| formula | symmetry | system | method | E$_{vac}$ − E$_F$ [eV] |
|---|---|---|---|---|
| Y$_2$IrNi | P2$_1$/m | (100) face, film 15.6 angstroms in thickness | HSE12+SOC | 2.78 |
| Ti$_3$Se$_4$ | C2/m | (110) face, film 6.7 angstroms in thickness | DFT-PBEsol | 4.63 |
| Cu$_2$InSn | Pmmn | (001) face, film 14.3 angstroms in thickness | DFT-HSE06 | 3.83 |
| Au$_2$Cu$_8$Ge | C2/m | (100) face, film 12.6 angstroms in thickness | DFT-r2SCAN | 4.84 |
| CoPt4Ni4 | I4/mmm | (100) surface, 7.9 Å film | DFT-HSE06 | 4.44 |
| CaLa$_4$Te$_5$ | I4/mmm | (110) face, film 12.7 angstroms in thickness | DFT-HSE06 | 2.86 |
| CaZn$_2$Si$_2$ | I4/mmm | (100) face, film 4.2 angstroms in thickness | DFT-r2SCAN | 3.56 |
| MgZnIn | - | (11-20) film, about 9 Å thick, with Al for the outermost In | DFT-PBEsol | 4.17 |
| PtNiGe2 | P21/m | (010) surface, 3.6 Å film | DFT-r2SCAN | 5.09 |
| SrRh2As2 | I4/mmm | (100) surface, 6.0 Å film | DFT (LDA) | 4.33 |
| La$_2$AsSb | P4/mmm | (110) face, film 12.6 angstroms in thickness | DFT-HSE06 | 4.00 |
| VTe5 | - | sheet | DFT (LDA) | 4.69 |
| Sr3CaZn2 | P4mm | (110) surface, 10.9 Å film | DFT (LDA) | 1.55 |
| Pd3Se2 | Cmcm | (100) surface, 7.1 Å film | HISS | 5.24 |
| MoNi$_5$ | Cmmm | (100) face, film 3.6 angstroms in thickness | DFT-r2SCAN | 4.95 |
| Mg3TiNi4 | P4/mmm | (110) surface, 10.5 Å film | DFT-PBEsol | 4.06 |